Computed values

DFT-r2SCAN run on hexagonal Al4SiC4, (21-30) facet finished: surface energy per unit area = 1.97 J/m²
DFT-r2SCAN run on Al5Co2Ti2Zr2 in P2/m finished: highest magnetic moment on any atom = 0.85 μB, saturation magnetization = 0.00 T, absolute spin polarisation at the Fermi level = 0.00 %, lowest energy among non-FM spin configurations, referenced to FM = -17 meV per magnetic atom
r²SCAN, from the Fermi surface run on Hf6ScN8 in Fm-3m finished: mean free-carrier plasma frequency ωpl = 5.43 eV
DFT-r2SCAN run on epsilon-silver vanadium oxide in C2/m finished: elastic shear modulus = 34 GPa, Young's modulus (Y) = 91 GPa
RPBE run on SmPt2Zn3 in P6/mmm (remark: −1.88 eV on another face) finished: Ead of O using RPBE = -2.34 eV
DFT-r2SCAN run on Cu5Pt2Ge in Pbam finished: average volume per atom = 12.9 Å3/atom
r²SCAN+U run on Cu7LaO12 in Im-3 finished: net magnetization = 0.00 Bohr magnetons per atom
DFT-r2SCAN run on Bi7Ta3O18 in P1 finished: electronic part of the relative permittivity at the r²SCAN level = 5.67